Simulation summary

1. Rh₂IrO₆ (rhodium iridium oxide) (Pnnm, No. 58): DFT (r2SCAN) imaginary part of the interband dielectric function at 3 eV 6.4, imaginary part of the interband dielectric function at 5 eV 7.1